Simulation summary

LAK on r²SCAN geometries run on amorphous In-Ga-Zn oxide (In:Ga:Zn = 1:1:4), O atom (bonded to 2 Ga and 1 Zn; 2.91 Å from the defect) at an O vacancy holding one H (charge +1; as H on metal; the missing O was bonded to 1 Ga and 2 Zn; nearest metals Ga at 1.8 Å, Zn at 2.1 Å, Zn at 2.8 Å, Zn at 3.2 Å and Zn at 3.3 Å) (remark: such values missed their lab check; a learned potential made the glass) finished: ¹⁷O NMR quadrupolar coupling parameter C_Q = 4.52 MHz
ωB97X-D3(BJ) run on intermediate of the gas-phase oxidative addition Ir(hfac)(CO) + CH4 → IrH(hfac)(CH3)(CO), singlet, with both the old and the new bonds; hfac: hexafluoroacetylacetonate finished: relative entropy at 298 K and 1 bar (vs. separated reactants) = -131.1 J/(mol K), sum of Hirshfeld charges on the atoms of the first reactant = -0.15 e
CCSD(T)//ωB97X-D3(BJ) run on gas-phase dissociative ionization e⁻ + AlMe2(NHtBu) → AlMe(NHtBu) + CH3⁺ + 2 e⁻ (remark: not checked against measurements) finished: minimum energy thermochemically required for the reaction at 0 K = 13.36 eV
DFT-HSE06 run on bixbyite In2O3 (space group Ia-3), Er on In's site, C2-symmetric In site, charge +2 finished: interatomic separation r(Er-O) for the 2 O atoms closest to Er = 2.17 angstrom, harmonic erbium–oxygen stretch constant for the 2 closest oxygen atoms = 7.5 eV/Å², Er–O distance (3rd to 4th nearest O atoms) = 2.19 angstrom, Er–O stretching force constant for the 3rd to 4th nearest O atoms = 7.4 eV/Å², distance from Er to each of its 5th through 6th closest O neighbors = 2.20 angstrom, Er–O stretching force constant for the 5th to 6th nearest O atoms = 5.7 eV/Å²
LAK on r²SCAN geometries run on amorphous In-Ga-Zn oxide (In:Ga:Zn = 4:1:1), In atom (bonded to 6 O; 3.22 Å from the defect) at interstitial H (charge +1; as a hydroxyl; nearest metals In at 2.4 Å, In at 2.6 Å, In at 2.7 Å, Ga at 2.8 Å and Ga at 2.8 Å) (remark: such values missed their lab check, which had only other elements; a learned potential made the glass; includes a lasting rearrangement of the glass) finished: ¹¹⁵In NMR quadrupolar coupling parameter C_Q = -238 MHz
r²SCAN ΔSCF on r²SCAN+rVV10 geometries run on Si(100)-(2×1) with two F atoms per dimer, one at each end, O atom (in C6H15O3Si; bonded to C and Si; one of 3 alike) of reacted Si(OEt)4 (split into C6H15FO3Si (with F from the slab, with no bond to the surface) and C2H5O (on Si)), at a coverage of 0.85/nm² (remark: not checked against measurements; other products may be lower) finished: O 1s core-level shift (CLS) referenced to O bonded to C and Si in gas-phase tetraethoxysilane = 0.08 eV, initial-state part of the O 1s shift (relative to O bonded to C and Si in gaseous Si(OEt)4) = 1.00 eV, final-state (screening) part of the O 1s shift (relative to O bonded to C and Si in gaseous Si(OEt)4) = -0.92 eV
rev-vdW-DF2 run on the reaction Hf(MeCp)N* → Hf(MeCp)* + N* on Hf/N-terminated HfN(100) (remark: this method missed its lab check; the saddle has no imaginary mode on a rigid slab) finished: ETS − EIS, with the adsorbed reactant as initial state = 2.67 eV
HSE06 on r²SCAN geometries run on single interstitial Co atom in a-MgAl₂O₄, electron chemical potential at midgap (remark: not checked against measurements; a learned potential made the glass) finished: preferred charge state = 2 e
DFT-r2SCAN run on amorphous phase of In-Ga-Zn-O with 2:1:3 cation stoichiometry, O atom (bonded to 1 Ga and 3 Zn; 3.88 Å from the defect) at two interstitial H from a split H2 (charge 0; as one H on metal and a hydroxyl; the metals nearest to either H are Zn at 1.7 Å, Zn at 1.8 Å, Zn at 2.2 Å, In at 2.6 Å and In at 2.8 Å) (remark: not checked against measurements; a learned potential made the glass; with the core hole its sign may differ) finished: initial-state contribution to the O 1s binding energy shift from the average over O atoms in the defect-free film = -0.29 eV, initial-state oxygen 1s core-electron binding energy minus that of the same atom without the defect = -0.02 eV
a mean-field microkinetic model on RPBE//rev-vdW-DF2 (worse than guessing on published processes) run on thermal ALD of Ti₅Si₃ on Si/Ti-terminated Ti₅Si₃(0001) using Ti(C₆H₆)₂ and then SiH₂I₂, doses: 10 Pa for 2 s then 100 Pa for 10 s, with 5 s purges (remark: this model missed its lab check; growth from the precursor alone may be false; the model has no sink for the precursor's carbon, so any that stays limits growth; no growth of Ti5Si3, with solid C favoured; that may be false, as this functional puts deposition too far uphill) finished: net Si deposition per ALD cycle at 400 °C = 0.00 atoms/nm², net Ti deposition per ALD cycle at 400 °C = 0.00 atoms/nm²
r²SCAN+rVV10 run on adsorbate-free MgO(100), band of the Si-C stretch of CH3 bonded to Mg and Si (mixed with the symmetric Si-C stretch of CH3 bonded to Si; one mode per cell) at the reacting site after the step SiMe3(NMe2) → SiMe3* + NMe2*, 1.4 nm² surface cell (remark: not checked against measurements; the product may have lower forms) finished: IR band intensity per simulation cell (electric field along the surface normal) = 4.0 km/mol
PBE0-D3(BJ)//ωB97X-D3(BJ) run on gas-phase oxidative addition NbCp(CO)3 + NH3 → NbH(NH2)Cp(CO)3 (remark: the same calculation in ωB97M-V missed its lab check on transition metals' reaction enthalpies) finished: H(products) − H(reactants) at 298 K = -19.8 kJ mol⁻¹